First-principles data

[r²SCAN+rVV10] NaSrBi (space group P-62m, #189): crystallographic density Dx = 5.36 g/cc, E_hull (compound itself excluded from the hull) = -75 meV/atom, atomisation energy per atom = 2.79 eV/atom
[PBE] tetragonal Heusler Rh₂FeSn: maximum local magnetic moment = 3.16 μB, magnetic polarization J = 0.75 T, unsigned degree of spin polarisation at EF = 49 %, energy by which FM order is favored over the best competing order = 59 meV per magnetic atom; vs experiment: saturation moment per atom = 0.925 μB (tetragonally distorted Heusler, 4.2 K)
[PBE] Ta₄AlGe (space group I422, #97): volume per atom = 17.1 A^3/atom
[r2SCAN] KNaTa2O6 (space group R-3): shear elastic modulus = 40 GPa, E = 104 GPa
[r²SCAN+rVV10] Hg₃Cd₇S₈Cl₄ (space group Cm, #8): crystallographic density Dx = 5.10 g/cc, E_hull (compound itself excluded from the hull) = 71 meV/atom, atomisation energy per atom = 2.62 eV/atom
[r²SCAN+rVV10] ThAsSe (space group P4/nmm, #129): net magnetic moment μ = 0.00 μB/atom
[r2SCAN] HfTiAs (space group I4/mmm, #139): net magnetic moment μ = 0.00 μB/atom
[r²SCAN+rVV10] Gd₂CCl₂ (space group P3m1, #156): heat of formation = -1.71 eV/atom
[r²SCAN+rVV10] K₂AgBi (space group P6₃/mmc, #194): crystallographic density Dx = 4.89 g/cc, E_hull (compound itself excluded from the hull) = 70 meV/atom, atomisation energy per atom = 2.22 eV/atom, N(EF) = 0.02 per eV per atom
[PBE] LaMn₄B₄ (space group P4₂/n, #86): volume per atom = 11.2 A^3/atom
[r2SCAN] VMnRuGe (space group F-43m, #216): heat of formation = -0.29 eV/atom
[r2SCAN] Ba₄OTe₃ (space group P4/nmm, #129): crystallographic density Dx = 5.12 g/cc, E_hull (compound itself excluded from the hull) = 7 meV/atom, atomisation energy per atom = 4.52 eV/atom
[HSE06] HfI₂ (space group Pmn2₁, #31): heat of formation = -0.85 eV/atom
[r2SCAN] Fe15Ni (space group R-3m): volume per atom = 11.7 A^3/atom
[a learned potential, quasi-harmonic to first order, on a structure that the potential relaxed and DFT didn't] LaCeTeF₄ (space group P6₃mc, #186): MLIP-predicted CLTE at T = 300 K, averaged over the three axes = 13.1 ×10⁻⁶ K⁻¹, average coefficient of linear thermal expansion between 300 and 1000 K from a machine-learned interatomic potential = 14.0 ×10⁻⁶ K⁻¹, mean Grüneisen constant at 300 K using a machine-learned force field = 1.78, thermal pressure coefficient at 300 K from a machine-learning potential = 3.83 MPa/K, linear thermal expansion coefficient along the a axis at 300 K from a machine-learning potential = 12.9 ×10⁻⁶ K⁻¹, b-axis CTE at 300 K (ML potential) = 12.9 ×10⁻⁶ K⁻¹
[r2SCAN] CsMgTaO₄ (space group I-4, #82): crystallographic density Dx = 4.32 g/cc, E_hull (compound itself excluded from the hull) = 55 meV/atom, atomisation energy per atom = 5.93 eV/atom